Computed values

According to r2SCAN meta-GGA, AgNi$_{2}$CoN (P4/mmm) has a CIELAB lightness L* of 72, an a* value of 5, a CIELAB b* of 3 and a C*$_{ab}$ of 6.

According to r2SCAN meta-GGA, AlGaAu$_{2}$Eu (P4/nmm) has a formation enthalpy of -0.71 eV/atom.

At the r²SCAN+rVV10 shifted to the HSE06 gap level, C$_{6}$H$_{8}$O$_{2}$ (C2/m) shows a static index of refraction (electronic only) of 1.62, an ε$_{inf}$ of 2.63, a n(589 nm) of 1.63, a long-wavelength Δn of 0.020, a birefringence at 589 nm of 0.021 and a constringence of 75.

At the r2SCAN meta-GGA level, Co$_{2}$SbAs (Pmmn) shows a formation enthalpy of -0.10 eV/atom.

At the r2SCAN meta-GGA level, NaSrMg2F7 (Imma) shows a conduction-band density-of-states effective mass of 0.54 m_0, an effective density of states in the conduction band at 300 K of 1e+19 cm⁻³, an energy separation to the next conduction band of 1.79 eV, a hole effective mass m$_{h}$* of 17 m_0, a DOS effective mass m*$_{DOS}$ (holes) of 17 m_0 and a N$_{v}$ at 300 K of 1.8e+21 cm⁻³.

At the r²SCAN+U level, NiBi$_{3}$Ba$_{4}$O$_{12}$ (Im$\bar{3}$m) shows a 3d-projected electron count per Ni site in the occupied bands of 8.1, a normalized first moment of the occupied Ni 3d projected density of states about E$_{F}$ of -4.07 eV, a 2p-projected electron count per O site in the occupied bands of 5.1 and a normalized first moment of the occupied O 2p projected density of states about E$_{F}$ of -3.18 eV.

According to r²SCAN+rVV10, SnEuP (P4/nmm) has an absorptive part ε$_{2}$ of the interband dielectric function averaged from 800 to 2500 nm of 20.

At the r²SCAN+rVV10 level, AgPt$_{3}$Ba$_{8}$ (R$\bar{3}$m) shows a magnetisation μ$_{0M}$ of 0.011 T and a spin polarization at the Fermi level of 17 %.

According to r2SCAN meta-GGA, Mg5Au2Sn2 (Cmce) has a D(E$_{F}$) with spin-orbit interaction of 0.30 per eV per atom.

At the r2SCAN meta-GGA level, PuThH$_{5}$ (P4/mmm) shows a volume per atom of 11.4 A^3/atom.

At the r2SCAN meta-GGA level, Sn$_{3}$PdLa (Pmn2$_{1}$) shows a CIELAB lightness L* of 82, an a* value of 1, a CIELAB b* of 1 and a C*$_{ab}$ of 1.

At the r²SCAN+U level, NiLaCaO$_{4}$ (I4mm) shows a main component V$_{zz}$ of the EFG tensor at Ca of -1.98 ×10²¹ V/m², an electric field gradient asymmetry η at the calcium nucleus of 0.00, a magnitude of C$_{Q}$(Ca) of 1.95 MHz, a maximum calcium nuclear quadrupole resonance (NQR) frequency of 0.419 MHz, a main component V$_{zz}$ of the EFG tensor at La of -11.8 ×10²¹ V/m² and an electric field gradient asymmetry η at the lanthanum nucleus of 0.00.

At the r²SCAN+rVV10 level, C$_{2}$H$_{5}$KN$_{3}$O$_{4}$PS (P$\bar{1}$) shows a hydrostatic pressure coefficient of the energy gap of -77.2 meV/GPa, a computed change in band gap per unit volumetric strain of 1.37 eV, a computed hydrostatic deformation potential of the lowest direct gap (dE/d ln V) of 1.44 eV and a hydrostatic bulk modulus of 17.7 GPa.

At the r²SCAN+rVV10 level, rock-salt LaSe (Fm-3m) shows an unscreened Drude plasma frequency ħω_p of 5.51 eV, an energy of the lowest plasmon mode of 11.44 eV, a LSPR quality factor −ε′/ε″ (λ = 633 nm) of 0.51, a solar absorptivity of the opaque material of 43 %, a visible light transmittance of a 10 nm film of 69 % and an absorptive part ε$_{2}$ of the interband dielectric function averaged from 800 to 2500 nm of 3.4.

At the HSE06 hybrid DFT level, K2Mn3V2O8(CO3) (P63/m) shows a magnitude of the largest Mn magnetic moment within atomic spheres of 4.19 μB.

According to r2SCAN meta-GGA, Au$_{6}$Cu (P4/mmm) has a formation enthalpy of 0.04 eV/atom.

At the r²SCAN+SOC level, TaNS (R$\bar{3}$m) shows a valence-band spin splitting Δ$_{v}$ of 0.00 meV, a valence-band spin-splitting strength α$_{v}$ of 0.00 eV Å, a spin splitting Δ$_{CB}$ of 0.00 meV and a spin-splitting parameter α of the conduction band of 0.00 eV Å.

According to r²SCAN+rVV10, C$_{12}$H$_{7}$Br$_{3}$O (P$\bar{1}$) has a shear modulus of elasticity of 3.6 GPa, an E-modulus of 9.6 GPa, a Poisson coefficient of 0.35, a calculated density of 2.28 g/cm3, a hydrostatic bulk modulus of 10.0 GPa and an A^U of 9.5.

At the r2SCAN meta-GGA level, Co$_{3}$MnAs$_{4}$ (P2/m) shows a shear modulus of elasticity of 63.1 GPa, an E-modulus of 159 GPa, a Poisson coefficient of 0.26, a calculated density of 7.56 g/cm3, a hydrostatic bulk modulus of 111 GPa and an A^U of 0.29.

At the r²SCAN+U level, La5NiFe4O15 (C2/m) shows a magnetisation μ$_{0M}$ of 0.039 T and a spin polarization at the Fermi level of 85 %.

At the r²SCAN+rVV10 level, MgAgNa$_{2}$Br$_{5}$ (Cmc2$_{1}$) shows an electron band mass of 0.33 m_0.

At the r2SCAN meta-GGA level, ZrSr$_{2}$GeO$_{6}$ (Fm$\bar{3}$m) shows an electron band mass of 1.20 m_0.

According to r2SCAN meta-GGA, Ni3Pt3Ga2 (Pmmm) has a C$_{44}$ of 108 GPa, a C$_{55}$ of 99.6 GPa and a C$_{66}$ of 127 GPa.

At the r2SCAN meta-GGA level, Ti$_{4}$CN$_{3}$ (Pm$\bar{3}$m) shows a formation enthalpy of -1.73 eV/atom.